Calculated properties

Q: What does r2SCAN+rVV10, under hydrostatic pressure give for SiC2F5 (P-1)?
A: The B (hydrostatic compression) is 15 GPa.

Task: estimate the r2SCAN+rVV10, under hydrostatic pressure result for cubic perovskite cesium calcium bromide (Pm-3m).
Answer: B (hydrostatic compression) 24 GPa

Q: What does r2SCAN, under hydrostatic pressure give for Ag2AcBS4 (I-42m)?
A: The B (hydrostatic compression) is 75 GPa.